orthorhombic CoNbTe2 [Cmce, No. 64]; r²SCAN+rVV10; average Bader charge of Co: -0.19 e; average Bader charge of Nb: 1.12 e; average Bader charge of Te: -0.46 e
orthorhombic Sr9Cr5O18 [Cmc21, No. 36]; r²SCAN+U; average Bader charge of Sr: 1.59 e; average Bader charge of Cr: 1.92 e; average Bader charge of O: -1.33 e
tetragonal CaRu4Sn6 [I-42m, No. 121]; r2SCAN meta-GGA; average Bader charge of Ca: 1.42 e; average Bader charge of Ru: -0.78 e; average Bader charge of Sn: 0.28 e
triclinic La2FeGeO6 [P-1, No. 2]; r²SCAN+U; average Bader charge of La: 2.15 e; average Bader charge of Fe: 1.46 e; average Bader charge of Ge: 2.51 e; average Bader charge of O: -1.38 e
orthorhombic BaAl2O4 [Pnma, No. 62]; r2SCAN meta-GGA; average Bader charge of Ba: 1.53 e; average Bader charge of Al: 2.57 e; average Bader charge of O: -1.67 e
tetragonal CsRb2CdCl5 [I4/mcm, No. 140]; r²SCAN+rVV10; average Bader charge of Cs: 0.87 e; average Bader charge of Rb: 0.86 e; average Bader charge of Cd: 1.13 e; average Bader charge of Cl: -0.75 e
Sr3ZnGa [Cmcm]; r²SCAN+rVV10; average Bader charge of Sr: 1.11 e; average Bader charge of Zn: -1.45 e; average Bader charge of Ga: -1.88 e
orthorhombic La3Au4Zn4 [Immm, No. 71]; r2SCAN meta-GGA; average Bader charge of La: 1.54 e; average Bader charge of Au: -1.26 e; average Bader charge of Zn: 0.10 e
trigonal CsPaPt2Sb2 [P-3m1, No. 164]; r²SCAN+rVV10; average Bader charge of Cs: 0.71 e; average Bader charge of Pa: 1.96 e; average Bader charge of Pt: -1.25 e; average Bader charge of Sb: -0.09 e
trigonal KFePdF6 [P312, No. 149]; r²SCAN+U; average Bader charge of K: 0.92 e; average Bader charge of Fe: 2.13 e; average Bader charge of Pd: 1.32 e; average Bader charge of F: -0.73 e
rhombohedral K3Tl3SrI8 [R-3m, No. 166]; r²SCAN+rVV10; average Bader charge of K: 0.83 e; average Bader charge of Tl: 0.60 e; average Bader charge of Sr: 1.54 e; average Bader charge of I: -0.73 e
beta-NaFeO2-type MgSnN2; r2SCAN meta-GGA; average Bader charge of Mg: 1.70 e; average Bader charge of Sn: 1.99 e; average Bader charge of N: -1.85 e
MgZrNiZn [F-43m]; r2SCAN meta-GGA; average Bader charge of Mg: 1.56 e; average Bader charge of Zr: 1.28 e; average Bader charge of Ni: -1.67 e; average Bader charge of Zn: -1.17 e
orthorhombic KTeF5 [Pbcm, No. 57]; r2SCAN meta-GGA; average Bader charge of K: 0.92 e; average Bader charge of Te: 2.76 e; average Bader charge of F: -0.74 e
hexagonal Mg3Ag3Zn2Ga [P-62m, No. 189]; r2SCAN meta-GGA; average Bader charge of Mg: 1.54 e; average Bader charge of Ag: -0.84 e; average Bader charge of Zn: -0.33 e; average Bader charge of Ga: -1.45 e
monoclinic La6Cu2C [P21/c, No. 14]; r2SCAN meta-GGA; average Bader charge of La: 0.92 e; average Bader charge of Cu: -1.70 e; average Bader charge of C: -1.96 e
rhombohedral Ge3As2Se6 [R-3m, No. 166]; r²SCAN+rVV10; average Bader charge of Ge: 0.72 e; average Bader charge of As: 0.60 e; average Bader charge of Se: -0.56 e
cubic La4Pd12Ag [Im-3m, No. 229]; r2SCAN meta-GGA; average Bader charge of La: 1.56 e; average Bader charge of Pd: -0.50 e; average Bader charge of Ag: -0.22 e
tetragonal ScHf2Ni3 [P4/mmm, No. 123]; r2SCAN meta-GGA; average Bader charge of Sc: 1.50 e; average Bader charge of Hf: 1.44 e; average Bader charge of Ni: -1.46 e
tetragonal K4ScPu3O12 [I4/m, No. 87]; r²SCAN+U; average Bader charge of K: 0.85 e; average Bader charge of Sc: 2.14 e; average Bader charge of Pu: 2.67 e; average Bader charge of O: -1.13 e
Cs3Pb2I5Br2 [I4/mmm]; r²SCAN+rVV10; average Bader charge of Cs: 0.87 e; average Bader charge of Pb: 1.03 e; average Bader charge of I: -0.64 e; average Bader charge of Br: -0.74 e
rhombohedral Mn3Te8 [R-3, No. 148]; r²SCAN+rVV10; average Bader charge of Mn: 0.95 e; average Bader charge of Te: -0.36 e
monoclinic CsRb2YF6 [C2/m, No. 12]; r2SCAN meta-GGA; average Bader charge of Cs: 0.92 e; average Bader charge of Rb: 0.91 e; average Bader charge of Y: 2.36 e; average Bader charge of F: -0.85 e
Sr2Pt2Ge [Fdd2]; r2SCAN meta-GGA; average Bader charge of Sr: 1.36 e; average Bader charge of Pt: -1.25 e; average Bader charge of Ge: -0.23 e
orthorhombic LaYInSn [Amm2, No. 38]; r2SCAN meta-GGA; average Bader charge of La: 1.30 e; average Bader charge of Y: 1.55 e; average Bader charge of In: -1.25 e; average Bader charge of Sn: -1.60 e
Y3Ni2Al9 [Immm]; r2SCAN meta-GGA; average Bader charge of Y: 1.53 e; average Bader charge of Ni: -2.23 e; average Bader charge of Al: -0.01 e
monoclinic Ba2AgIn2 [C2/m, No. 12]; r2SCAN meta-GGA; average Bader charge of Ba: 1.12 e; average Bader charge of Ag: -0.83 e; average Bader charge of In: -0.70 e
Cu3Au-type TiIr3; r2SCAN meta-GGA; average Bader charge of Ti: 1.64 e; average Bader charge of Ir: -0.55 e
orthorhombic TiNbCu4 [Immm, No. 71]; r2SCAN meta-GGA; average Bader charge of Ti: 1.24 e; average Bader charge of Nb: 0.78 e; average Bader charge of Cu: -0.50 e
orthorhombic FeCo7 [Fmmm, No. 69]; r2SCAN meta-GGA; average Bader charge of Fe: 0.27 e; average Bader charge of Co: -0.04 e
tetragonal Mn3NiIr12 [P4/mmm, No. 123]; r2SCAN meta-GGA; average Bader charge of Mn: 1.03 e; average Bader charge of Ni: 0.43 e; average Bader charge of Ir: -0.29 e
monoclinic Y6SiAs2S3 [C2/m, No. 12]; r2SCAN meta-GGA; average Bader charge of Y: 1.78 e; average Bader charge of Si: -2.13 e; average Bader charge of As: -1.91 e; average Bader charge of S: -1.58 e